Computed values

Formula  Symmetry  System  Method  Remark  Result  expt.
B3As2Sb(11-20)  P3m1, #156  7.0 Å film  WC  -  conduction band minimum below the vacuum level 4.55 eV  -
theta-alumina(110)  C2/m, #12  11.3 Å film  PET-MAD-S 1.6 (machine-learned potential)  -  surface energy 2.48 J/m^2  Al2O3 (phase not stated): mean surface energy = 0.905 J/m² (face)
Bi4AsTe4Cl  C2/m, #12  -  RPBE+D3  -  calculated bandgap 0.00 eV  -
BiInI2Br4  P1  sheet, 2 layers  DFT (LDA)  -  conduction band minimum below the vacuum level 4.61 eV  -
NiPb3P4  I-42m  -  MACE-MPA-0 (machine-learned potential)  -  average volume per atom 26.1 Å³/atom  -
GeSb2Se2Te2  -  sheet  HSE06@PBE  doubtful  conduction band minimum below the vacuum level 3.91 eV  -
Sb4Se3Te3  C2/m  (010) surface, 4.1 Å film  PET-OMat-S (machine-learned potential)  -  surface energy 0.11 J/m^2  -
Sr3CrN3  P63/m  -  DFT-PBE  -  electronic density of states near the Fermi level (within about 0.4 eV) 0.272 states/eV per atom  -
SnNiCuAg(110)  F-43m, #216  8.7 Å film  DFT-PBE  doubtful: it includes the strain energy of another functional's geometry  surface energy 0.66 J/m^2  -
cobalt metastannate  R3c, #161  -  rigid-ion Morse (force field)  not the ground state  compression modulus 174 GPa  -
RhRu3  Pm-3m, #221  -  LDA (VWN)  doubtful: it includes the strain energy of another functional's geometry  mixing energy relative to Ru and Rh in the Fm-3m structure -12.55 meV atom⁻¹  -
Pt2SSe3  Pm, #6  -  PBE+D3(BJ)  -  unit-cell parameter a 4.790 Å; unit-cell edge length b 3.723 Å; c 6.447 Å  -
Ba3P4  Cc, #9  neutral interstitial hydrogen atom, 28-atom cell, P-rich  DFT-r2SCAN  -  E_form 0.75 eV  -
PtTiSi2  Pmn21, #31  -  PET-OMAD-S (machine-learned potential)  -  G_VRH 62.84 GPa; modulus of elasticity (Hill average) 167.6 GPa  -
rock-salt lead telluride(001)  Fm-3m, #225  6.4 Å film  PET-OMat-S (machine-learned potential)  -  surface energy 0.08 J/m^2  -
MnRb2S2  Ibam, #72  neutral interstitial hydrogen atom, 30-atom cell  r2SCAN+rVV10  not the ground state  calculated max. energy gap near E_F 1.460 eV; calculated occupied-unoccupied gap 1.460 eV  -
AlGa2N2As  P3m1, #156  silicon substitutional on nitrogen (next to 4 Ga), 1 in 8  DFT-PBEsol  -  substitutional energy 1.77 eV  -
AlGaNP(11-20)  P3m1, #156  3.5 Å film  DFT-HSE06  -  calculated direct gap E_g,dir 3.369 eV  -
Zn2SeTe  P-4m2, #115  neutral selenium-on-tellurium antisite defect, 32-atom cell, from the pure elements  PBEsol+D3(BJ)  doubtful: it includes the strain energy of another functional's geometry  E_form -0.68 eV  -
In2Al4Ga2As5N3  Pm  -  DFT-r2SCAN  -  electronic density of states near the Fermi level (within about 0.4 eV) 0.055 states/eV per atom; In2Ga6As5N3–In2Al6As5N3 mixing energy (Pm endmembers as reference) 31.49 meV atom⁻¹  -
magnesium oxide  -  slab cut parallel to the (10-10) plane, about 14 Å thick, with Cu for the outermost Mg  DFT-PBEsol  -  mean distance to the closest neighbouring atom 1.925 Å; separation of the outermost nuclei along the surface normal 12.16 Å; separation between a replacement atom and the closest atom in the rest of the thin film 1.833 Å  -
L10 NiCo(110)  -  5.1 Å film  PET-OMat-S (machine-learned potential)  -  surface energy 2.53 J/m^2  -
D022-Ga3Ti(100)  -  9.5 Å film  SCAN  -  vacuum work function 4.50 eV  -
2H-molybdenum disulfide  P63/mmc, #194  neutral molybdenum vacancy, 24-atom cell, Mo-rich  MACE-MPA-0+D3(BJ) (machine-learned potential)  -  E_form 5.69 eV  -
rutile (titanium dioxide)  -  -  DFT-PBEsol  -  unit-cell parameter a 4.594 Å; c 2.943 Å; crystallographic density D_x 4.270 g/cm3; mean distance to the closest neighbouring atom 1.944 Å; mean nearest-neighbour (NN) distance of oxygen for a coordination number of 3 1.955 Å  a = 4.594, c = 2.959 Å (rutile), density = 4.24 g/cm³ (rutile, specific gravity)
aluminum nitride(11-20)  -  7.8 Å film  AM05  -  conduction band minimum below the vacuum level 2.84 eV  AlN (wurtzite, P63mc): electron affinity = 1.9 eV (298 K)
BaPbSn2S4  C2/m  -  PET-OMat-S (machine-learned potential)  -  lowest zone-centre optic mode frequency (negative when imaginary) 34.01 cm-1  -
Zr3TaSe8  P2/m  sheet, 1 layer  optB86b-vdW  -  electronic density of states near the Fermi level (within about 0.2 eV) 0.323 states/eV per atom  -
Cu5In3O4  P2, #3  -  DFT-PBE  -  unit-cell parameter a 4.530 Å; unit-cell edge length b 7.358 Å; c 6.311 Å  -
HZO(100)  Cmmm, #65  3.5 Å film  rev-vdW-DF2  -  surface energy 2.25 J/m^2  -
Ge3C5  P-43m, #215  -  DFT-PBE  -  unit-cell parameter a 4.361 Å  -
In3GaN2As2  Cmm2  -  MACE-MPA-0 (machine-learned potential)  -  E_form 0.01 eV/atom  -